DFT results

compound & case & theory & remark & result \\
\hline
m-Hf₀.₅Zr₀.₅O₂ (1̄01) slab in vacuum (P21/c, 8 cation layers) & hafnium and zirconium occupying alternate planes, 1 HF added to each face of the 35 Å² cell & one-shot HSE06 on r2SCAN+rVV10 orbitals and geometries & not checked against measurements; sensitive to the arrangement of H; the k-mesh can miss a band edge & ionisation energy (mean of both faces) 8.36 eV; electron affinity (mean of both faces) 2.77 eV; calculated band gap (counting any surface states) 5.60 eV \\
free-standing (001) slab of nonpolar orthorhombic (Pbcn) HfO₂ with 8 cation layers & indexed with a = 4.9 Å, b = 5.7 Å, c = 5.2 Å, no adsorbates & HSE06 on r2SCAN+rVV10 geometries & this method missed its lab check; the k-mesh can miss a band edge & ionisation energy (from the bulk band edge, mean of both faces) 8.41 eV \\
vacuum-separated ZrO₂ (100) slab containing 2 cation planes and constructed from the non-centrosymmetric orthorhombic structure (space group Pca2_1) & c as the polar axis, uptake of 2 H₂O per surface in a 26 Å² cell & one-shot HSE06 on r2SCAN+rVV10 orbitals and geometries & not checked against measurements; sensitive to the arrangement of H; the k-mesh can miss a band edge & ionisation energy (mean of both faces) 7.22 eV; electron affinity (mean of both faces) 1.21 eV; calculated band gap (counting any surface states) 6.01 eV \\